Computed values

formula, symmetry, case, method, remark, result
h-BN, -, "N antisite on the B site adjacent to a Be-on-B substitution, at the measured lattice, charge +1, Cs symmetry, atom: the defect's Be, with 3 N as neighbours", r²SCAN, -, "single-atom (Einstein) wavenumber (stiffest axis, with all other atoms held) 1118 cm-1; single-atom (Einstein) wavenumber (middle axis, with all other atoms held) 943 cm-1; single-atom (Einstein) wavenumber (softest axis, with all other atoms held) 349 cm-1"
amorphous oxide of Ga and Zn in the atomic ratio 1:5, -, "O atom (bonded to 1 Ga and 3 Zn; 3.31 Å from the defect) at an O vacancy with one H 2.4 Å away (charge -1; as H on metal; the missing O was bonded to 4 Zn; the metals nearest to the vacant site are Zn at 1.6 Å, Zn at 1.6 Å, Zn at 1.8 Å, Zn at 2.3 Å and Zn at 3.2 Å)", r²SCAN, "not checked against measurements; a learned potential made the glass; the structure isn't a minimum in HSE06; it may ionize in a larger cell; metals trap two of the electrons, and in HSE06 such forms are almost never as stable as charge +1; without the cell's charged background, about 0.2 eV higher per unit of positive charge; with the core hole its sign may differ", initial-state O 1s binding-energy shift (relative to its element's mean in the defect-free film) 0.59 eV; initial-state O 1s binding-energy shift (relative to the same atom without the defect) 0.13 eV
Ge dangling-bond center with three Ge-O back bonds near the interface of nitrided GeO₂ on (001)-oriented Ge, -, "5.1 Å into the amorphous GeO2 from interface 1, total charge 0, reaction: Ge• + HCl → Ge-Cl + H", HSE, one path at one site in one model; not checked against measurements, reaction energy from separated reactants to separated products 0.88 eV
Zn at the Rh(111)/α-quartz SiO₂(0001) coincidence interface with O-terminated SiO₂, -, "one solute atom per 0.81 nm², with SiO₂ strained -1.5% and -1.5% to fit a 13:4 surface-cell match at 13.9° rotation", r²SCAN, "not checked against measurements; an idealized interface, with no sites tried inside the SiO2", segregation energy from a substitutional site in bulk Rh (negative if bound) (most stable site) -0.84 eV
the aqueous equilibrium [Ga(H2PO4)2(H2O)4]⁺ + H2PO4⁻ ⇌ [Ga(H2PO4)3(H2O)3] + H2O, -, "ligand, in any protonation state: phosphate", r2SCAN-D4/SMD//B3LYP-D4 with 12 explicit outer waters, the same calculation in ωB97M-V/SMD missed its lab check; the method's mean absolute error on like measurements is 2.9 log units, log10 of the binding constant at 25 °C 0.3
Mo, #229, "ordered Sc-for-Mo substitution (1 per 16 Mo sites), Mo₁₅Sc (Pm-3m), neutral cell, [100] uniaxial tension with lateral and shear stresses relaxed", r²SCAN, -, true tensile stress (at 13.9% tensile strain) 28.9 GPa; true tensile stress (at 15% tensile strain) 28.7 GPa; true tensile stress (at 16.2% tensile strain) 28.2 GPa; true tensile stress (at 17.5% tensile strain) 27.6 GPa
an O vacancy with added H near the interface of orthorhombic HfO2(100) on amorphous SiO2, -, 0.7 Å into the orthorhombic HfO2 from interface 1, r²SCAN, one site in one model; a metastable level in HSE06; the passivant doesn't stay bonded at the defect; its depth differs with its charge; the same calculation in HSE06 missed its lab check, transition level above valence band of orthorhombic HfO2 (+2/+1) 0.93 eV
Si-I, -, "substitutional Sn adjacent to substitutional Pt, most stable configuration of each charge state", DD-r2SCAN, -, "lowest principal value of the elastic dipole (positive if it expands the crystal) (charge -1, Fermi level at the valence band top) -2.2 eV; middle principal value of the elastic dipole (positive if it expands the crystal) (charge -1, Fermi level at the valence band top) 6.0 eV; highest principal value of the elastic dipole (positive if it expands the crystal) (charge -1, Fermi level at the valence band top) 14.5 eV"
t-ZrO₂, -, Ag-on-Zr substitution, DD-RSH-CAM, -, displacement of the Ag atom from the lattice site (charge +1) 0.29 Å
"first TS for hydrolysing the Si-N bond of the Si(OH)₃-N(CH₃)SiH₃ cluster, a model of SiCN, in acid with H₃O⁺ in water", -, "3 further explicit waters, etchant at 1 mol/L, associative path; at this point: Si-O forms", B3LYP-D4/C-PCM, -, Si-N distance (bond to the leaving group) 1.885 Å; magnitude of the imaginary frequency 126 cm-1; Si-O distance (forming bond) 2.330 Å; angle between the forming bond and the bond to the leaving group 176 degrees
H interstitial in amorphous In-Sc-O (In:Sc = 5:1), -, -, DD-PBE0, "a learned potential made the glass; not checked against measurements; leaves out levels buried in the valence band; some of its traps are shallow in r2SCAN, and may ionise in a larger cell", "standard deviation over sites of the filled Kohn-Sham defect level (charge -1, as a hydroxyl beside two trapped electrons) 0.29 eV"
ALD surface step Ru(CO)₅* + O* → Ru(CO)₄* + CO₂* on Ru(0001) with 5.0 nm⁻² of preadsorbed O, -, supercell area of 1.59 nm², RPBE//rev-vdW-DF2, "a ligand is bound by another atom than usual; an adsorbed state may be short-lived; the barrier may be far too high, as the path may not begin at the reactant's lowest pose", activation barrier from the separately adsorbed reactants 1.93 eV